DFT results

PET-OMat-S (machine-learned potential) gives Nb3W2Ta3 (space group Imm2, #44) (external pressure of 12 GPa) a volume of 17 Å³/atom.
HSE06 predicts that RhIrTa6 (space group Pm-3, #200) has a formation energy of -0.5 eV/atom.